Ge1 Pt1 Zr1 (No. 62), (001) plane strained biaxially by +0.5% | TASK | electronic density of states near the Fermi level (within about 0.4 eV): 0.196 states/eV per atom
Pd1 Pt1 Si2 (No. 11) | MACE-MPA-0 (machine-learned potential) | shear modulus (VRH average): 65.70 GPa | aggregate Young's modulus Y (VRH): 173.9 GPa | polycrystalline Poisson's ratio ν (Hill average): 0.323 | polycrystalline longitudinal elastic wave velocity vl: 5.037 km/s | polycrystalline transverse sound velocity: 2.574 km/s | ΘD (elastic): 348.3 K
C4 S6 (No. 14), under 3 GPa pressure | rVV10 | average electron effective mass: 0.96 m_e
Ta2TiMo9 (Immm), on the lattice of Hf2TiMo9 | DFT-PBEsol | electronic density of states near the Fermi level (within about 0.4 eV): 0.561 states/eV per atom
C2Cl4N3P (Cmcm), -3% uniaxial strain along [001] | PET-OMat-S+D3(BJ) (machine-learned potential) | E_strain: 1.654 meV atom⁻¹ | axial stress under uniaxial loading (tensile positive): -1.036 GPa
Co1 F6 Ga1 Rb1 (No. 163) | DFT-r2SCAN | formation energy per atom: -2.70 eV per atom
Co2 Fe1 N1 Pt1 (No. 123), under 12 GPa pressure | DFT-HSE06 | calculated band gap: 0.00 eV
W4CuAgGa2 (Pm), -1.5% biaxial strain in the (001) plane | HSEsol | average volume per atom: 14.9 Å3/atom
PdAu (Pm-3m) | DFT (LDA) | electronic density of states near the Fermi level (within about 0.2 eV): 0.710 states/eV per atom | mean Fermi speed: 4.478 10⁵ m/s
copper germanium sulfide (No. 44), (100) plane strained biaxially by +4.5% | DFT-r2SCAN | longest Ge–X distance (X = first-shell neighbor): 2.368 Å | εzz (z normal to the (100) plane): -3.474 %
ordered GaSb0.25As0.75 (No. 8), uniaxial strain ∥ [001]: -1.5% | MACE-MPA-0 (machine-learned potential) | E_strain: 1.382 meV atom⁻¹ | axial stress under uniaxial loading (tensile positive): -1.169 GPa
La2 Mg1 O4 (No. 64) | vdW-DF2 | average volume per atom: 14.8 Å3/atom
Ca1 Ge4 O9 (No. 5), (010) plane strained biaxially by -0.5% | DFT-r2SCAN | longest O–X distance (X = first-shell neighbor): 1.916 Å | εzz (z normal to the (010) plane): 0.486 %
Fe5 Pd3 Pt2 (No. 10), lattice parameters set to Mn2Fe5Pd3 values | DFT-HSE06 (remark: doubtful: the cell isn't fully relaxed) | calculated band gap: 0.00 eV
Al1 As1 Cs1 H1 (No. 156), (0001) plane strained biaxially by +0.8% | DFT-HSE06 | average electron effective mass: 0.19 m_e
Cd2Pb3O8 (C2/m), on the lattice of Cd2Sn3O8 | DFT-HSE06 | calculated band gap: 1.86 eV
Nb3 Ru4 Ti1 (No. 139) | AM05 | average volume per atom: 15.1 Å3/atom
Mn5Ir (Cmmm) | optB86b-vdW | magnetization M: 0.00 μ_B/atom
La2 N1 O1 Pd4 Si4 (No. 123) | DFT-r2SCAN | calculated band gap: 0.00 eV
Co3 Cu1 In1 Sb1 (No. 156) | AM05 | magnetization M: 0.14 μ_B/atom
Ag2 Ir1 Sc4 Zn1 (No. 166), under 12 GPa pressure | DFT-r2SCAN | lattice parameter a: 4.578 Å | lattice constant c: 22.45 Å | density ρ: 7.988 g/cm³ | mean nearest-neighbor separation: 2.759 Å | minimum distance from Sc to its nearest neighbors: 2.722 Å | longest Sc–X distance (X = first-shell neighbor): 3.229 Å
Al1 Ni4 Si3 Y2 (No. 115), (001) biaxial strain, ε∥ = +1.6%, ε⊥ = 0 | PBEsol+DMFT | highest long-lived on-site d-electron moment in the paramagnetic (PM) phase: 0.087 Bohr magnetons | maximum instantaneous local moment of a d shell: 1.010 Bohr magnetons | quasiparticle mass enhancement 1/Z: 1.158
Mg2CdSn3O6 (Cm) | DFT-r2SCAN | directionally averaged hole effective mass (harmonic mean): 0.836 m_e
HgPb3Se2Te2 (Cmmm) | vdW-DF-cx | calculated band gap: 0.00 eV
Cl2 In3 Nb1 P2 (No. 42) | MS2 (remark: doubtful: it includes the strain energy of another functional's geometry) | formation energy per atom: -0.25 eV per atom
MgCdCo2O4 (Cmmm) | PET-OMat-S (machine-learned potential) | shear modulus (VRH average): 61.84 GPa | aggregate Young's modulus Y (VRH): 163.3 GPa | polycrystalline Poisson's ratio ν (Hill average): 0.320 | polycrystalline longitudinal elastic wave velocity vl: 6.172 km/s | polycrystalline transverse sound velocity: 3.175 km/s | ΘD (elastic): 479.2 K
C5 Nb1 Zr5 (No. 12), uniaxial strain ∥ [001]: +0.75% | DFT-r2SCAN | electronic density of states near the Fermi level (within about 0.4 eV): 0.314 states/eV per atom | E_strain: 0.843 meV atom⁻¹ | axial stress under uniaxial loading (tensile positive): 2.630 GPa
ordered Sn0.5Si0.5C (No. 25) | rev-vdW-DF2 | electronic density of states near the Fermi level (within about 0.2 eV): 0.336 states/eV per atom
C4 Si1 Ta2 Ti1 (No. 156) | TM | formation energy per atom: -0.04 eV per atom
Ba2ScBiZr2O9 (Cmmm) | DFT-r2SCAN | calculated lowest direct bandgap: 2.660 eV
Cd3SnSe2Te2 (R3m) | DFT-PBEsol | electronic density of states near the Fermi level (within about 0.2 eV): 0.170 states/eV per atom
As1 O8 Sc2 V1 (No. 82), +2% strain along the [001] axis, no transverse cell relaxation | DFT-HSE06 | average electron effective mass: 3.15 m_e